According to rev-vdW-DF2 on r2SCAN+rVV10 geometries, Pb adatom on a free-standing 1T-SnS2 monolayer with a nearest-neighbour S divacancy across the layer, one vacancy in the top and one in the bottom face (remark: the same calculation in r2SCAN+rVV10 missed its lab check) has an E_sheet + E_free atom − E_sheet+atom at the most stable site of 3.46 eV, a relative energy of the permeation transition state (reference: isolated atom) of -1.81 eV, a most favorable site energy, adatom on the perfect sheet as reference of -0.82 eV and an energy relative to an adatom on the pristine sheet at the transition state for passing through of 0.84 eV.
According to RPBE-D3//r2SCAN+rVV10, EtSH adsorbed on amorphous Si3N4 with 4.3 F and 4.3 NH per nm² (associative (non-dissociative) adsorption at 0.86 nm⁻²) (remark: not checked against measurements; one small patch, and a learned potential made the glass; the surface is metastable, as it has a lower form) has an energy of adsorption, negative when adsorption is favorable of -0.54 eV.
At the DD-RSH-CAM level, Rh replacing Mg in MgAl2O4 spinel shows a distance between Rh and its nearest neighbor O in the +3 charge state of 1.80 Å, a Rh displacement from the ideal lattice site, charge state +3 of 0.00 Å, a distance between Rh and its nearest neighbor O in the +2 charge state of 1.87 Å, a Rh displacement from the ideal lattice site, charge state +2 of 0.07 Å, a distance between Rh and its nearest neighbor O in the +1 charge state of 1.99 Å and a Rh displacement from the ideal lattice site, charge state +1 of 0.00 Å.
At the HSE06 ΔSCF on r2SCAN geometries level, a Zn atom (neighbours O at 1.95, 1.96, 2.05 and 2.18 Å; H at 1.83 Å; nearest metal Zn at 2.76 Å; 1.83 Å from the defect) at an O vacancy with one H 4.6 Å away (charge -1; as H on metal; the missing O was bonded to 3 In and 1 Zn; the metals nearest to the vacant site are In at 1.7 Å, In at 2.3 Å, In at 2.5 Å, In at 2.5 Å and Zn at 3.5 Å) in amorphous In-Zn oxide (In:Zn = 1:1) (remark: not checked against measurements; a learned potential made the glass; it may ionize in a larger cell; metals trap two of the electrons, and in HSE06 such forms are almost never as stable as charge +1; without the cell's charged background, about 0.2 eV higher per unit of positive charge) shows a zinc 2p core-level binding energy minus its mean value in the film without defects of -0.26 eV.
According to HISS, S on O's site near the interface of amorphous Al2O3 on monolayer MoS2 (6.6 Å into the amorphous Al2O3 from interface 1, at a site bonded to 3 Al) (remark: one site in one model; shallow levels aren't counted; includes a wider rearrangement of the stack) has an energetically favoured charge state with the Fermi level at the valence-band maximum of single-layer MoS2 of 2 e and a lowest-energy charge state when the Fermi level is at the conduction band edge of the MoS2 monolayer of 0.00 e.
According to rev-vdW-DF2, SiCl3CH3(ads) on CoSi2(110) with Co/Si termination has a nearest surface Co distance from adsorbate Cl of 2.60 Å, an adsorbate C–H bond length of 1.10 Å, an adsorbate C–Si bond length of 1.84 Å and a r_max(Si–Cl), adsorbate-internal bonds of 2.10 Å.
At the rev-vdW-DF2 level, HI adsorbed at 7.3 I nm⁻² precoverage on the Al-terminated γ-TiAl(110) surface (surface cell area 1.37 nm²) (remark: the surface itself rearranges; the layer rearranges into a lower form than its reference; the layer has a lower arrangement that the search missed; the search may have missed a lower arrangement of the layer; may include a further rebuilding of the surface) shows a net atoms-in-molecules (AIM) charge of the adsorbate of -0.03 e, an adsorption-induced work function change of 0.05 eV and a harmonic ν_max of the adsorbate of 2002 cm^-1.
At the HSE06 level, Sn replacing P in zinc blende GaP (ground-state configuration in each charge state) (remark: the spin is unsure; not checked against measurements) shows a CTL (+1/0) referenced to the valence band edge, cell volume changed hydrostatically by -1.5% of 0.192 eV, a CTL (+1/0) referenced to the valence band edge, cell volume changed hydrostatically by +1.5% of 0.208 eV, an Ev-referenced +1/0 charge-state transition energy at -2% biaxial strain in the (001) plane, most favourable orientation of 0.164 eV, an Ev-referenced +1/0 charge-state transition energy at +2% biaxial strain in the (001) plane, most favourable orientation of 0.082 eV, a thermodynamic transition level (+1/0) relative to the valence band maximum, uniaxial stress along [110] giving -1% strain, energetically preferred orientation of 0.125 eV and a thermodynamic transition level (+1/0) relative to the valence band maximum, uniaxial stress along [110] giving +1% strain, energetically preferred orientation of 0.188 eV.
According to HSE06, C on O's site near the interface of amorphous Al2O3 on amorphous InGaZn4O7 (6.6 Å into the amorphous InGaZn4O7 from interface 1) (remark: one site in one model; a metastable level; the glass itself may hold the carrier; includes a wider rearrangement of the stack; this method missed its lab check) has an Et − Ev (+1/0), a-InGaZn4O7 of 2.15 eV and an Et − Ev (-1/-2), a-InGaZn4O7 of 1.94 eV.
According to HSE06, the B–B complex (B_Mg–B_Mg) in periclase (MgO) (charge -1, spin 1/2, about C2v symmetry, nucleus: O with 1 B at 1.44 Å and 4 Mg at 1.97 to 2.23 Å, 1.44 Å from the atom with the most spin, mean of 2 alike) has a ¹⁷O hyperfine coupling (Axx + Ayy + Azz)/3 of -3.02 MHz, a ¹⁷O anisotropic hfi parameter (A∥ − a)/2 of -7.28 MHz, an electric quadrupole interaction constant eQV_zz/h of O-17 of -4.44 MHz, a quadrupole asymmetry parameter of 0.82, a Voronoi atomic spin population ρ of 0.038 electrons and a net p-electron spin within the atom's projector augmented-wave sphere of 0.024 electrons.
At the r2SCAN level, Ag replacing Ga in β-Ga2O3 (charge state +2, at the Ga site coordinated by 6 O at 1.94–2.07 Å) shows an average Bader charge of 2 O atoms 2.0 Å from the defect center (lower-valued of 2 types at that distance) of -1.08 e, a mean Bader charge on the 2 O atoms in the higher-valued of 2 groups at 2.0 Å from the defect centre of -1.03 e, a q_Bader(O) averaged over 2 atoms 2.1 Å from the defect center of -1.09 e, a q_Bader(Ga) averaged over 4 atoms 3.1 Å from the defect center of 2.00 e, a q_Bader(Ga) averaged over 5 atoms 3.4 Å from the defect center of 1.92 e and a net atomic charge from Bader analysis for one O atom 3.4 Å from the center of the defect of -1.29 e.
According to r2SCAN+rVV10, the reaction 1/2 N2(g) → N(surface) on initially clean Nb(110) after adsorption of 6.5 N atoms per nm² (0.92 nm² surface cell) (remark: this method missed its lab check; a rebuilt layer, which a real surface needn't reach) has a mean energy change of the reaction on going from zero to this coverage of -2.95 eV and a mean differential reaction energy over the coverage step from 4.3 per nm² to this coverage of -2.69 eV.
At the rev-vdW-DF2 level, an ordered monolayer of the carboxylic acid C11H5F17O2 (R-COOH → RCOO* + H*, R = 1H,1H,2H,2H-perfluorodecyl, H* on a surface anion) on clean h-La2O3(0001) surface (3.74 molecules per square nanometre, with 2 in the computational cell) (remark: includes a rearrangement of the surface) shows a gauche defect count of the molecular tails of 0 per cell, a mean count of surface attachment bonds of 4 per molecule and an average O–La bond length (molecule–surface) of 2.79 Å.
At the HSE06 level, Mn replacing B in zinc blende BAs (remark: this method missed its lab check) shows a highest stable charge state of 1 e and a lower limit of the stable charge states of -1 e.
At the r2SCAN on HSE06 geometries level, the P–Mg complex (P_N–Mg_Ga) in α-GaN (charge 0, spin 1/2, about C3v symmetry, nucleus: Ga with 4 N at 1.93 to 1.98 Å, 4.92 Å from the atom with the most spin, mean of 3 alike) shows an e²qQ/h for ⁶⁹Ga of 8.85 MHz and a Voronoi atomic spin population ρ of 0.004 electrons.
According to PBEsol on r2SCAN geometries, Ta replacing Pd in Pd2Si (space group P-62m) (most stable of the symmetry-inequivalent sites) (remark: not checked against measurements) has a dissolution energy of Ta with elemental bulk Ta and Pd as reference states of 1.23 eV.
According to r2SCAN with a full core hole, an O atom (neighbours Zn at 1.90 Å (which has 5 O), In at 2.09 Å (5 O), In at 2.13 Å (6 O), In at 2.25 Å (6 O)) in amorphous In-Zn-O with In:Zn = 2:1 (quenched structure 6, no defects, broadening of 1 eV, energy axis shifted so the ZnO peak matches experiment) (remark: not checked against measurements; a learned potential made the glass) has a maximum cross-section σ_max of the 1st of 2 O K-edge absorption peaks of 0.91 Mb and an O K-edge XANES peak height (absolute cross section, 2nd of 2 peaks) of 0.96 Mb.
According to RPBE, a 3-atom Mg cluster on TiN(111), with a full layer of O in the places of the next N (lowest form found, unreacted with the surface) (remark: the same calculation in r2SCAN+rVV10 missed its lab check; an idealized termination) has a cluster binding energy per atom vs. separated adatoms on the surface (positive = bound) of -0.21 eV, a detachment energy of one atom to an isolated adatom of -0.18 eV, an E_form per atom (vs. bulk metal) of -0.50 eV and a cluster binding energy per atom with respect to atoms in vacuum (> 0 if bound) of 1.83 eV.
According to optB88-vdW//rev-vdW-DF2, the reaction Si3H8* → SiH3SiH2* + SiH3* on Ru/Si-terminated CsCl-type RuSi(110) precovered with 2.1 tmm per nm² (0.97 nm² cell, tmm: trimethylenemethane) (remark: the same calculation in rev-vdW-DF2 missed its lab check on clean surfaces' barriers; the barrier may be far too high, as the path may not begin at the reactant's lowest pose; the layer rearranges into a higher form than its reference, and a lower one may exist; the clean surface was searched harder than the layer) has a difference in gas-referenced transition-state energy between the covered and clean surfaces (covered − clean) of 0.93 eV.
At the HSE06-D3(BJ)//r2SCAN+rVV10 level, the etch step *Ga + *AsH + HF(g) + HF(g) → *Ga-F + *AsH-H + HF(g) (HF splitting its H-F bond over Ga and AsH, with a second HF as the proton's relay) on (2×2)-reconstructed GaAs(100) surface with singly H-capped As dimers (1.28 nm² surface cell) (remark: not checked against measurements) shows an intrinsic barrier from the adsorbed state of 1.23 eV, an energy of the TS referenced to the separated reactants of 0.45 eV and a reverse barrier height referenced to an intermediate of 0.91 eV.
At the r2SCAN on HSE06 geometries level, Sc on Hf's site in HfZrO4 (space group Pc) (polar orthorhombic phase, Hf and Zr in alternate (001) planes, charge +1, spin 1, about C1 symmetry, nucleus: Sc with 7 O at 2.08 to 2.25 Å, part of the defect, 2.15 Å from the atom with the most spin) (remark: a lower, rearranged state exists) shows a Voronoi atomic spin population ρ of -0.021 electrons.
According to HSE06 on r2SCAN geometries, an In atom (with a share of the trapped electrons; neighbours O at 2.10, 2.20 and 2.21 Å; nearest metal Ga at 2.74 Å; 2.1 Å from the defect) at an O vacancy holding one H (charge -1; as H on metal; the missing O was bonded to 2 In and 2 Ga; nearest metals Ga at 1.6 Å, In at 2.1 Å, Ga at 2.2 Å, In at 2.8 Å and Zn at 3.4 Å) in amorphous In-Ga-Zn oxide (In:Ga:Zn = 3:2:1) (remark: such values missed their lab check, which had only other elements; a learned potential made the glass; it may ionize in a larger cell; metals trap two of the electrons, and in HSE06 such forms are almost never as stable as charge +1) has a nuclear quadrupole interaction constant C_Q(¹¹⁵In) of -303 MHz and a η (EFG) of 0.09.
According to HSE06-D3(BJ)//r2SCAN+rVV10, the etch step F2(g) → F (on a further Ge and a further Ge) + F (on the site's neighbour Ge), with the surface's Ge-Ge parted (the first reaction of F2 near the Si-Ge back bond of (*Ge)(*GeF)(*Si)SiF) on (100) surface of Si0.5Ge0.5 in the 2×1 reconstruction with one F at each end of every dimer (near the site: one Ge that starts bonded to Si at 2.39, Ge at 2.44, Ge at 2.44 and Ge at 2.45 Å, 1.22 nm² cell) (remark: not checked against measurements; one random arrangement of the alloy) has an E_ads of the reactant (negative if bound) of -0.06 eV and a ΔE (separated reactants → product) of -4.37 eV.
At the HSE06 (partly with r2SCAN force constants) + T-matrix level, Cd on Si's site in 4H-SiC (space group P63mc) (4H polytype, hexagonal (h) Si site, charge +1, 3 unpaired electrons) (remark: not checked against measurements; the defect's scattering is probably a little low; a charged defect's resonance can depend on the cell's size; leaves out scattering by the defect's spin or reorientation; from a small supercell, whose images affect the defect strongly) shows a minimum resonant phonon-scattering frequency, sharp or broad, from the phase shifts δ(ω) of 3.7 THz.